## Al3B3N3Sb2P (space group P31m, trigonal)
MACE-MPA-0 (machine-learned potential) results
transverse speed of sound in a polycrystal: 3.216 km/s
elastic Debye temperature: 445.2 K

## SrBi2HfS5O (space group P1, triclinic)
MACE-MPA-0 (machine-learned potential) results
transverse speed of sound in a polycrystal: 1.576 km/s
elastic Debye temperature: 178.7 K

## HfTiZrNi4Si4 (space group Imm2)
GGA-PBEsol results
transverse speed of sound in a polycrystal: 3.943 km/s
elastic Debye temperature: 548.2 K

## Mg4SeSTe2 (space group I-4)
r²SCAN results
transverse speed of sound in a polycrystal: 2.213 km/s
elastic Debye temperature: 241.8 K

## CsRbMgMnF6 (space group Pmmm, orthorhombic)
r²SCAN results
transverse speed of sound in a polycrystal: 2.942 km/s
elastic Debye temperature: 397.3 K

## Rb2Hg3Sn2S8 (space group P-1)
GGA-PBEsol results
transverse speed of sound in a polycrystal: 1.214 km/s
elastic Debye temperature: 133.1 K

## Ga4Al2PBi2Sb3 (space group P1)
PET-OMat-S (machine-learned potential) results
transverse speed of sound in a polycrystal: 2.227 km/s
elastic Debye temperature: 238.2 K

## La4PdPSeS (space group P2/m)
PET-OMAD-S (machine-learned potential) results
transverse speed of sound in a polycrystal: 2.024 km/s
elastic Debye temperature: 227.2 K